Simulation summary

intermetallic Ti3RuAg4 in P4/mmm, on the lattice of Ti3RuPd4 by OFR2 -> total magnetic moment per atom 0.07 μB per atom
AgSn2Te3 in Immm, +1% uniaxial strain along [010] by HSE06 -> density of states within about 0.2 eV of the Fermi energy 0.339 states/eV per atom, E(ε) − E(0) 0.620 meV per atom, axial stress under uniaxial loading (tensile positive) 0.834 GPa
Tl2ZrCl4IBr in Cm, +1.5% biaxial strain in the (001) plane by vdW-DF3-opt1 -> E(ε) − E(0) 1.204 meV per atom, average in-plane normal stress (+ tensile, − compressive) 0.481 GPa
BaSr3SbBr5 in Imm2, -2.4% biaxial strain in the (010) plane, other dimensions held by BEEF-vdW -> E(ε) − E(0) 8.000 meV per atom, average in-plane normal stress (+ tensile, − compressive) -1.399 GPa
WSnS2Se2 in P-3m1, on the lattice of VSnS2Se2 by r²SCAN+rVV10 -> mean nearest-neighbor separation 2.558 Å, ⟨d⟩ from the W site to its 6 NNs 2.572 Å
In2LuAlSe4S2 in P1 by r²SCAN+SOC -> alloy formation enthalpy from the R3 parent compounds In2LuAlS6 and In2LuAlSe6 8.742 meV per atom
In2Al3As4P in R3m by PET-OMAD-S (machine-learned potential) -> isotropic shear modulus μ (Hill approximation) 30.66 GPa, Hill-averaged Young's modulus 79.29 GPa, elastic stiffness constant C11 109.8 GPa, elastic stiffness constant C12 43.67 GPa, elastic stiffness constant C13 35.98 GPa, elastic stiffness constant C33 124.2 GPa
Heusler CrFe2Ga in Fm-3m by AM05 -> lowest optical phonon frequency at Γ (imaginary shown as negative) 211.1 1/cm
intermetallic Ta2V3Ni in R-3m by GGA-PBEsol -> intrinsic resistivity at 300 K 50.8 μΩ-cm
RbCl2F in P4/mmm, -0.5% uniaxial strain along [100] by r²SCAN (remark: without LO-TO splitting) -> highest Γ-point phonon frequency 447 1/cm
niobium tantalum molybdenum boride NbTa2MoB4 in Amm2 by r²SCAN -> formation energy from the elements -0.79 eV atom⁻¹
MgAl2Se4 in I-42m, +3% biaxial strain in the (001) plane, other dimensions held by r²SCAN+D3(BJ) -> static dielectric constant ε_0 7.6
yttrium aluminum nitride Y2AlN in C2/m by AM05 -> theoretical E_gap 0.00 eV
Pr2Mn4Si3Ge in Amm2 by PBEsol+SOC (remark: doubtful) -> density of states within about 0.4 eV of the Fermi energy 1.659 states/eV per atom, highest spin moment of any atom 1.679 μB
cotunnite-type CaF2 by r²SCAN+D3(BJ) (remark: doubtful: it includes the strain energy of another functional's geometry) -> formation energy from the elements -4.27 eV atom⁻¹; vs measured: CaF2 (Fm-3m): formation enthalpy -1215 kJ/mol, or -4.198 eV/atom (298.15 K)
HgZn3S2Se2 in Pm by Stillinger-Weber (force field) -> atomic volume 22.6 Å³/atom